Relaxed structures from a DFT study of CHCHCHCHCCHCH adsorbed on Rh(100)

They can include metastable forms and reference structures, such as a clean host or a free molecule. Learned potentials proposed many of the starting structures, and made any amorphous part.

A slab (C7H6Rh80), relaxed in rev-vdW-DF2 with the first 48 atoms held:
93
Lattice="10.7803 0 0 0 10.7803 0 0 0 22.5" pbc="T T F"
Rh 0 0 6
Rh 2.695 0 6
Rh 5.39 0 6
Rh 8.085 0 6
Rh 0 2.695 6
Rh 2.695 2.695 6
Rh 5.39 2.695 6
Rh 8.085 2.695 6
Rh 0 5.39 6
Rh 2.695 5.39 6
Rh 5.39 5.39 6
Rh 8.085 5.39 6
Rh 0 8.085 6
Rh 2.695 8.085 6
Rh 5.39 8.085 6
Rh 8.085 8.085 6
Rh 1.347 1.347 7.906
Rh 4.043 1.347 7.906
Rh 6.738 1.347 7.906
Rh 9.433 1.347 7.906
Rh 1.347 4.043 7.906
Rh 4.043 4.043 7.906
Rh 6.738 4.043 7.906
Rh 9.433 4.043 7.906
Rh 1.347 6.738 7.906
Rh 4.043 6.738 7.906
Rh 6.738 6.738 7.906
Rh 9.433 6.738 7.906
Rh 1.347 9.433 7.906
Rh 4.043 9.433 7.906
Rh 6.738 9.433 7.906
Rh 9.433 9.433 7.906
Rh 0 0 9.811
Rh 2.695 0 9.811
Rh 5.39 0 9.811
Rh 8.085 0 9.811
Rh 0 2.695 9.811
Rh 2.695 2.695 9.811
Rh 5.39 2.695 9.811
Rh 8.085 2.695 9.811
Rh 0 5.39 9.811
Rh 2.695 5.39 9.811
Rh 5.39 5.39 9.811
Rh 8.085 5.39 9.811
Rh 0 8.085 9.811
Rh 2.695 8.085 9.811
Rh 5.39 8.085 9.811
Rh 8.085 8.085 9.811
Rh 1.337 1.35 11.731
Rh 4.045 1.349 11.725
Rh 6.743 1.357 11.741
Rh 1.356 4.034 11.729
Rh 4.063 4.025 11.747
Rh 9.438 4.041 11.723
Rh 6.745 4.051 11.74
Rh 1.354 6.735 11.718
Rh 4.05 6.736 11.733
Rh 6.732 6.747 11.73
Rh 9.434 6.745 11.716
Rh 1.343 9.436 11.725
Rh 4.04 9.42 11.721
Rh 6.747 9.443 11.742
Rh 9.436 9.445 11.739
Rh 9.406 1.325 11.753
Rh 0.001 0.012 13.549
Rh 0.011 5.386 13.545
Rh 2.701 5.391 13.55
Rh 5.385 5.412 13.548
Rh 8.107 5.407 13.529
Rh 0.038 8.068 13.537
Rh 2.696 8.08 13.549
Rh 2.67 10.774 13.536
Rh 5.294 0.008 13.577
Rh 2.695 2.692 13.556
Rh 8.128 2.72 13.621
Rh 10.771 2.698 13.551
Rh 8.129 8.036 13.619
Rh 5.427 8.101 13.639
Rh 5.366 2.736 13.697
Rh 8.081 0.035 13.891
C 6.518 0.391 15.189
C 6.882 2.886 15.171
C 8.526 9.342 15.202
C 6.178 1.738 15.609
C 6.109 8.689 15.632
C 5.691 10.08 15.625
C 7.546 8.419 15.668
H 9.516 9.357 15.683
H 6.883 3.787 15.797
H 5.488 8.012 16.231
H 4.79 10.315 16.207
H 7.863 7.586 16.308
H 5.474 1.831 16.452

A slab (C7H6Rh80), relaxed in rev-vdW-DF2 with the first 48 atoms held:
93
Lattice="10.7803 0 0 0 10.7803 0 0 0 22.5" pbc="T T F"
Rh 0 0 6
Rh 2.695 0 6
Rh 5.39 0 6
Rh 8.085 0 6
Rh 0 2.695 6
Rh 2.695 2.695 6
Rh 5.39 2.695 6
Rh 8.085 2.695 6
Rh 0 5.39 6
Rh 2.695 5.39 6
Rh 5.39 5.39 6
Rh 8.085 5.39 6
Rh 0 8.085 6
Rh 2.695 8.085 6
Rh 5.39 8.085 6
Rh 8.085 8.085 6
Rh 1.347 1.347 7.906
Rh 4.043 1.347 7.906
Rh 6.738 1.347 7.906
Rh 9.433 1.347 7.906
Rh 1.347 4.043 7.906
Rh 4.043 4.043 7.906
Rh 6.738 4.043 7.906
Rh 9.433 4.043 7.906
Rh 1.347 6.738 7.906
Rh 4.043 6.738 7.906
Rh 6.738 6.738 7.906
Rh 9.433 6.738 7.906
Rh 1.347 9.433 7.906
Rh 4.043 9.433 7.906
Rh 6.738 9.433 7.906
Rh 9.433 9.433 7.906
Rh 0 0 9.811
Rh 2.695 0 9.811
Rh 5.39 0 9.811
Rh 8.085 0 9.811
Rh 0 2.695 9.811
Rh 2.695 2.695 9.811
Rh 5.39 2.695 9.811
Rh 8.085 2.695 9.811
Rh 0 5.39 9.811
Rh 2.695 5.39 9.811
Rh 5.39 5.39 9.811
Rh 8.085 5.39 9.811
Rh 0 8.085 9.811
Rh 2.695 8.085 9.811
Rh 5.39 8.085 9.811
Rh 8.085 8.085 9.811
Rh 1.341 1.325 11.735
Rh 4.039 1.339 11.729
Rh 9.427 1.342 11.736
Rh 6.73 1.361 11.723
Rh 1.35 4.023 11.725
Rh 4.047 4.046 11.726
Rh 9.436 4.045 11.745
Rh 6.755 4.062 11.748
Rh 1.364 6.721 11.718
Rh 4.051 6.74 11.735
Rh 9.437 6.729 11.726
Rh 1.344 9.425 11.736
Rh 4.035 9.437 11.73
Rh 6.724 9.44 11.721
Rh 9.429 9.434 11.714
Rh 6.754 6.75 11.755
Rh 5.38 0.005 13.549
Rh 0.006 2.656 13.544
Rh 2.697 2.67 13.545
Rh 8.062 0.014 13.605
Rh 5.393 2.698 13.552
Rh 8.081 2.709 13.556
Rh 0.025 5.311 13.613
Rh 2.744 5.346 13.567
Rh 5.402 5.392 13.557
Rh 2.677 8.033 13.649
Rh 5.364 8.095 13.552
Rh 8.017 8.101 13.612
Rh 2.676 10.775 13.558
Rh 8.132 5.421 13.652
Rh 0.073 8.081 13.661
Rh 10.72 10.729 13.677
C 1.371 7.479 15.115
C 9.444 7.807 15.068
C 9.341 10.329 15.157
C 1.054 6.078 15.424
C 9.291 6.441 15.549
C 8.873 9.018 15.569
C 10.48 5.619 15.693
H 9.277 0.339 15.923
H 1.836 5.461 15.903
H 1.524 8.153 15.98
H 10.371 4.683 16.247
H 8.455 6.213 16.227
H 8.187 8.971 16.429

A slab (C7H6Rh80), relaxed in rev-vdW-DF2 with the first 48 atoms held:
93
Lattice="10.7803 0 0 0 10.7803 0 0 0 22.5" pbc="T T F"
Rh 0 0 6
Rh 2.695 0 6
Rh 5.39 0 6
Rh 8.085 0 6
Rh 0 2.695 6
Rh 2.695 2.695 6
Rh 5.39 2.695 6
Rh 8.085 2.695 6
Rh 0 5.39 6
Rh 2.695 5.39 6
Rh 5.39 5.39 6
Rh 8.085 5.39 6
Rh 0 8.085 6
Rh 2.695 8.085 6
Rh 5.39 8.085 6
Rh 8.085 8.085 6
Rh 1.347 1.347 7.906
Rh 4.043 1.347 7.906
Rh 6.738 1.347 7.906
Rh 9.433 1.347 7.906
Rh 1.347 4.043 7.906
Rh 4.043 4.043 7.906
Rh 6.738 4.043 7.906
Rh 9.433 4.043 7.906
Rh 1.347 6.738 7.906
Rh 4.043 6.738 7.906
Rh 6.738 6.738 7.906
Rh 9.433 6.738 7.906
Rh 1.347 9.433 7.906
Rh 4.043 9.433 7.906
Rh 6.738 9.433 7.906
Rh 9.433 9.433 7.906
Rh 0 0 9.811
Rh 2.695 0 9.811
Rh 5.39 0 9.811
Rh 8.085 0 9.811
Rh 0 2.695 9.811
Rh 2.695 2.695 9.811
Rh 5.39 2.695 9.811
Rh 8.085 2.695 9.811
Rh 0 5.39 9.811
Rh 2.695 5.39 9.811
Rh 5.39 5.39 9.811
Rh 8.085 5.39 9.811
Rh 0 8.085 9.811
Rh 2.695 8.085 9.811
Rh 5.39 8.085 9.811
Rh 8.085 8.085 9.811
Rh 1.345 1.348 11.732
Rh 4.044 1.343 11.726
Rh 6.738 1.346 11.739
Rh 9.433 1.339 11.741
Rh 1.36 4.04 11.742
Rh 4.042 4.031 11.748
Rh 6.726 4.046 11.739
Rh 1.34 6.739 11.725
Rh 4.045 6.737 11.719
Rh 6.743 6.747 11.729
Rh 9.432 6.738 11.737
Rh 1.344 9.439 11.726
Rh 4.043 9.43 11.709
Rh 6.742 9.438 11.73
Rh 9.438 9.434 11.733
Rh 9.428 4.03 11.752
Rh 2.695 8.058 13.538
Rh 5.391 8.097 13.549
Rh 0.001 2.719 13.624
Rh 8.084 2.711 13.63
Rh 2.694 2.758 13.63
Rh 5.389 2.814 13.632
Rh 2.695 5.42 13.55
Rh 5.389 5.439 13.552
Rh 8.086 5.398 13.555
Rh 10.779 5.398 13.553
Rh 8.09 8.103 13.555
Rh 10.777 8.103 13.557
Rh 2.701 10.655 13.567
Rh 5.375 10.732 13.617
Rh 8.064 10.777 13.641
Rh 0.029 0.016 13.67
C 5.302 1.346 15.088
C 7.816 1.312 15.155
C 0.294 1.367 15.167
C 2.803 1.367 15.24
H 2.809 0.196 15.345
C 1.537 1.992 15.536
C 4.079 1.987 15.508
C 6.559 1.845 15.568
H 8.609 1.345 15.913
H 10.284 1.41 15.929
H 4.125 2.801 16.245
H 1.517 2.797 16.284
H 6.55 2.539 16.424

A slab (C7H6Rh80), relaxed in rev-vdW-DF2 with the first 48 atoms held:
93
Lattice="10.7803 0 0 0 10.7803 0 0 0 22.5" pbc="T T F"
Rh 0 0 6
Rh 2.695 0 6
Rh 5.39 0 6
Rh 8.085 0 6
Rh 0 2.695 6
Rh 2.695 2.695 6
Rh 5.39 2.695 6
Rh 8.085 2.695 6
Rh 0 5.39 6
Rh 2.695 5.39 6
Rh 5.39 5.39 6
Rh 8.085 5.39 6
Rh 0 8.085 6
Rh 2.695 8.085 6
Rh 5.39 8.085 6
Rh 8.085 8.085 6
Rh 1.347 1.347 7.906
Rh 4.043 1.347 7.906
Rh 6.738 1.347 7.906
Rh 9.433 1.347 7.906
Rh 1.347 4.043 7.906
Rh 4.043 4.043 7.906
Rh 6.738 4.043 7.906
Rh 9.433 4.043 7.906
Rh 1.347 6.738 7.906
Rh 4.043 6.738 7.906
Rh 6.738 6.738 7.906
Rh 9.433 6.738 7.906
Rh 1.347 9.433 7.906
Rh 4.043 9.433 7.906
Rh 6.738 9.433 7.906
Rh 9.433 9.433 7.906
Rh 0 0 9.811
Rh 2.695 0 9.811
Rh 5.39 0 9.811
Rh 8.085 0 9.811
Rh 0 2.695 9.811
Rh 2.695 2.695 9.811
Rh 5.39 2.695 9.811
Rh 8.085 2.695 9.811
Rh 0 5.39 9.811
Rh 2.695 5.39 9.811
Rh 5.39 5.39 9.811
Rh 8.085 5.39 9.811
Rh 0 8.085 9.811
Rh 2.695 8.085 9.811
Rh 5.39 8.085 9.811
Rh 8.085 8.085 9.811
Rh 4.045 1.34 11.727
Rh 6.737 1.35 11.738
Rh 1.35 1.353 11.721
Rh 9.423 1.35 11.727
Rh 4.042 4.039 11.729
Rh 9.424 4.042 11.721
Rh 1.359 4.055 11.731
Rh 6.718 4.053 11.744
Rh 1.362 6.74 11.727
Rh 6.748 6.744 11.748
Rh 9.437 6.737 11.724
Rh 1.348 9.433 11.718
Rh 4.03 9.419 11.746
Rh 6.734 9.435 11.726
Rh 9.428 9.438 11.724
Rh 4.046 6.733 11.752
Rh 2.693 0.025 13.549
Rh 10.778 0.022 13.536
Rh 10.776 2.672 13.537
Rh 2.698 2.684 13.552
Rh 5.39 2.685 13.551
Rh 8.079 2.715 13.555
Rh 0.011 5.277 13.582
Rh 2.666 5.327 13.646
Rh 5.395 8.089 13.638
Rh 8.129 8.075 13.644
Rh 0.02 8.159 13.591
Rh 5.394 10.762 13.555
Rh 8.081 10.77 13.552
Rh 5.408 5.344 13.653
Rh 8.129 5.426 13.662
Rh 2.694 8.192 13.686
C 2.719 6.667 15.11
C 10.301 6.715 15.149
C 8.834 6.765 15.065
C 5.246 6.768 15.157
H 10.779 5.647 15.36
C 4.006 6.175 15.553
C 0.41 7.751 15.641
C 1.861 7.622 15.725
H 6.068 6.719 15.885
H 8.248 6.814 16.003
H 10.754 8.556 16.242
H 4.008 5.487 16.411
H 2.329 8.252 16.492

A slab (C7H6Rh80), relaxed in rev-vdW-DF2 with the first 48 atoms held:
93
Lattice="10.7803 0 0 0 10.7803 0 0 0 22.5" pbc="T T F"
Rh 0 0 6
Rh 2.695 0 6
Rh 5.39 0 6
Rh 8.085 0 6
Rh 0 2.695 6
Rh 2.695 2.695 6
Rh 5.39 2.695 6
Rh 8.085 2.695 6
Rh 0 5.39 6
Rh 2.695 5.39 6
Rh 5.39 5.39 6
Rh 8.085 5.39 6
Rh 0 8.085 6
Rh 2.695 8.085 6
Rh 5.39 8.085 6
Rh 8.085 8.085 6
Rh 1.347 1.347 7.906
Rh 4.043 1.347 7.906
Rh 6.738 1.347 7.906
Rh 9.433 1.347 7.906
Rh 1.347 4.043 7.906
Rh 4.043 4.043 7.906
Rh 6.738 4.043 7.906
Rh 9.433 4.043 7.906
Rh 1.347 6.738 7.906
Rh 4.043 6.738 7.906
Rh 6.738 6.738 7.906
Rh 9.433 6.738 7.906
Rh 1.347 9.433 7.906
Rh 4.043 9.433 7.906
Rh 6.738 9.433 7.906
Rh 9.433 9.433 7.906
Rh 0 0 9.811
Rh 2.695 0 9.811
Rh 5.39 0 9.811
Rh 8.085 0 9.811
Rh 0 2.695 9.811
Rh 2.695 2.695 9.811
Rh 5.39 2.695 9.811
Rh 8.085 2.695 9.811
Rh 0 5.39 9.811
Rh 2.695 5.39 9.811
Rh 5.39 5.39 9.811
Rh 8.085 5.39 9.811
Rh 0 8.085 9.811
Rh 2.695 8.085 9.811
Rh 5.39 8.085 9.811
Rh 8.085 8.085 9.811
Rh 1.351 1.327 11.724
Rh 9.436 1.349 11.744
Rh 4.048 1.351 11.726
Rh 6.755 1.367 11.748
Rh 1.364 4.026 11.718
Rh 4.051 4.045 11.735
Rh 9.438 4.033 11.726
Rh 1.343 6.729 11.737
Rh 4.034 6.741 11.731
Rh 6.723 6.745 11.72
Rh 9.429 6.739 11.714
Rh 1.341 9.41 11.735
Rh 4.039 9.424 11.729
Rh 6.731 9.447 11.723
Rh 9.427 9.427 11.736
Rh 6.754 4.054 11.755
Rh 5.38 8.091 13.549
Rh 0.006 10.74 13.544
Rh 2.696 10.755 13.545
Rh 5.392 0.003 13.552
Rh 8.081 0.014 13.556
Rh 0.026 2.614 13.612
Rh 2.744 2.65 13.565
Rh 5.403 2.696 13.557
Rh 2.677 5.336 13.649
Rh 5.364 5.4 13.551
Rh 8.017 5.406 13.61
Rh 2.675 8.079 13.558
Rh 8.061 8.098 13.605
Rh 8.135 2.727 13.655
Rh 0.073 5.385 13.662
Rh 10.719 8.032 13.678
C 1.371 4.781 15.115
C 9.441 5.108 15.066
C 9.34 7.63 15.158
C 1.053 3.381 15.426
C 9.286 3.741 15.543
C 8.869 6.319 15.567
C 10.478 2.921 15.69
H 1.833 2.762 15.905
H 9.278 8.421 15.924
H 1.532 5.456 15.978
H 10.369 1.985 16.246
H 8.451 3.512 16.224
H 8.183 6.272 16.426
